Calculated properties

PET-OMat-S (machine-learned potential) predicts that Cu₂LiSbS₄ (I-4) has a cell volume per atom of 20.4 Å³ per atom.